DFT results

Li2HfF6 [P-31m, trigonal], (10-10)-oriented surface, 17.2 Å thin film by DFT-PBEsol => CBM depth below vacuum 1.21 eV
ε-TaN [P-62m, hexagonal] by DFT-PBEsol => N(E) within ~0.2 eV of EF 0.097 states/eV per atom